First-principles data

Crystal, Space group, System, Method, Result
GeO₈Zr₃, No. 42, "substitutional S impurity at the O site (3-fold site), substitution level 1/16", mBJ, computed largest energy gap near the Fermi level 3.638 eV; computed energy of the lowest unoccupied state relative to the highest occupied state 3.638 eV
Ba₂Sb₄Sn₂Sr, No. 12, -, GGA-PBEsol, lowest zone-centre optic mode frequency (negative when imaginary) 36.96 cm⁻¹